According to GGA-PBE, the (11-20) surface plane of CuPt-ordered Ga2AsSb (space group R3m) (6.3 Å film) has an ionization energy of 4.80 eV. At the GGA-PBE level, the (11-20) surface plane of AlGaNAs (space group P3m1) (3.6 Å film) shows an ionization energy of 5.46 eV. At the GGA-PBE level, the (10-10) surface of wurtzite InSb (space group P63mc) (15.9 Å film) shows an ionization energy of 4.50 eV. Experimentally, InSb (F-43m) has an ionisation energy of 4.9 eV. At the rev-vdW-DF2 level, a free-standing 2D crystal of In2TeSe (space group Cm) (1 layer) shows an ionization energy of 5.85 eV.